Calculated properties

Crystal, Space group, Method, Result, measured
rhombohedral GdCsTe₂, R3̄m, r²SCAN+rVV10 shifted to the HSE06 gap, refractive index at 589 nm (across c) 2.92; refractive index at 589 nm (along c) 2.65, -
monoclinic calcium neptunate (CaNpO₄), C2/m, r²SCAN shifted to the HSE06 gap, refractive index at 589 nm (along b) 2.17; refractive index at 589 nm (perpendicular to the ab plane) 2.32; refractive index at 589 nm (along a) 2.76, -
rhombohedral InAuO₂, R3̄m, r²SCAN shifted to the HSE06 gap, refractive index at 589 nm (across c) 2.48; refractive index at 589 nm (along c) 2.23, -
monoclinic Ca₄PI₅, C2/m, r²SCAN+rVV10 shifted to the HSE06 gap, refractive index at 589 nm (perpendicular to the ab plane) 2.19; refractive index at 589 nm (along a) 2.21; refractive index at 589 nm (along b) 2.22, -
monoclinic Sn₂SiSe₄, Cm, r²SCAN+rVV10 shifted to the HSE06 gap, refractive index at 589 nm (at 18° from a) 3.25; refractive index at 589 nm (along b) 3.68; refractive index at 589 nm (at 47° from c) 4.93, -
Bi2NpO6, Pnnm, r²SCAN shifted to the HSE06 gap, refractive index at 589 nm (along a) 2.20; refractive index at 589 nm (along b) 2.36; refractive index at 589 nm (along c) 2.26, -
C6H6O5S, P21/c, r²SCAN+rVV10 shifted to the HSE06 gap, refractive index at 589 nm (at 9° from a) 1.62; refractive index at 589 nm (nearly perpendicular to the ab plane) 1.81; refractive index at 589 nm (along b) 1.91, -
orthorhombic ZnCu₂GeSe₂S₂, Pmn2₁, r²SCAN shifted to the HSE06 gap, refractive index at 589 nm (along a) 2.96; refractive index at 589 nm (along b) 3.15; refractive index at 589 nm (along c) 3.14, -
orthorhombic potassium chlorate (KClO₃), Pnma, r²SCAN shifted to the HSE06 gap, refractive index at 589 nm (along a) 1.53; refractive index at 589 nm (along b) 1.64; refractive index at 589 nm (along c) 1.58, "KClO3 (monoclinic, P21/m): refractive index = 1.409 (at 589 nm, lower of two listed indices)"
orthorhombic Dy₂EuS₄, Pnma, r²SCAN shifted to the HSE06 gap, refractive index at 589 nm (along a) 2.57; refractive index at 589 nm (along b) 2.28; refractive index at 589 nm (along c) 2.46, -
TlBa2BiS5, Cmc21, r²SCAN+rVV10 shifted to the HSE06 gap, refractive index at 589 nm (along a) 3.16; refractive index at 589 nm (along b) 2.78; refractive index at 589 nm (along c) 3.12, -
monoclinic MoPaPb₂O₆, C2/m, r²SCAN+U shifted to the HSE06 gap, refractive index at 589 nm (at 38° from c) 2.69; refractive index at 589 nm (at 28° from b) 2.74; refractive index at 589 nm (at 12° from a) 2.87, -
orthorhombic PuLiO₃, Pnma, r²SCAN shifted to the HSE06 gap, refractive index at 589 nm (along a) 2.69; refractive index at 589 nm (along b) 2.65; refractive index at 589 nm (along c) 2.55, -
triclinic Ba₂CuAs₂O₈, P1̄, r²SCAN shifted to the HSE06 gap, refractive index at 589 nm (at 45° from c) 1.72; refractive index at 589 nm (at 21° from a) 1.79; refractive index at 589 nm (at 31° from b) 1.80, -
hexagonal DySrSi₄N₇, P6₃mc, r²SCAN shifted to the HSE06 gap, refractive index at 589 nm (across c) 2.16; refractive index at 589 nm (along c) 2.17, -
orthorhombic Sr₆Br₇Cl₅, Amm2, r²SCAN+rVV10 shifted to the HSE06 gap, refractive index at 589 nm (along a) 1.70; refractive index at 589 nm (along b) 1.69; refractive index at 589 nm (along c) 1.66, -
Hf3O3N2, Cmc21, r²SCAN shifted to the HSE06 gap, refractive index at 589 nm (along a) 2.18; refractive index at 589 nm (along b) 2.32; refractive index at 589 nm (along c) 2.26, -
orthorhombic ZnMgGeO₄, Imma, r²SCAN shifted to the HSE06 gap, refractive index at 589 nm (along a) 1.85; refractive index at 589 nm (along b) 1.87; refractive index at 589 nm (along c) 1.86, -
monoclinic NdKSiSe₄, P2₁, r²SCAN+rVV10 shifted to the HSE06 gap, refractive index at 589 nm (nearly perpendicular to the ab plane) 2.39; refractive index at 589 nm (along b) 2.46; refractive index at 589 nm (at 6° from a) 2.52, -
monoclinic PuK₂O₂Cl₄, C2/m, r²SCAN+rVV10 shifted to the HSE06 gap, refractive index at 589 nm (at 22° from c) 1.78; refractive index at 589 nm (at 27° from a) 1.82; refractive index at 589 nm (along b) 1.84, -
monoclinic Sc₄N₂Se₃, C2/m, r²SCAN shifted to the HSE06 gap, refractive index at 589 nm (at 51° from c) 2.80; refractive index at 589 nm (at 13° from a) 2.92; refractive index at 589 nm (along b) 2.97, -
C6H8ClN3O5, P-1, r²SCAN+rVV10 shifted to the HSE06 gap, refractive index at 589 nm (at 24° from a) 1.54; refractive index at 589 nm (at 37° from c) 1.84; refractive index at 589 nm (nearly perpendicular to the ac plane) 1.95, -
monoclinic CsZn₄BO₁₁P₂, P2₁/m, r²SCAN shifted to the HSE06 gap, refractive index at 589 nm (perpendicular to the ab plane) 1.59; refractive index at 589 nm (along a) 1.61; refractive index at 589 nm (along b) 1.62, -
ferberite (iron tungstate), P2/c, r²SCAN+U shifted to the HSE06 gap, refractive index at 589 nm (along b) 2.36; refractive index at 589 nm (at 26° from c) 2.46; refractive index at 589 nm (at 26° from a) 2.56, "refractive index = 2.4 (ferberite, at 671 nm)"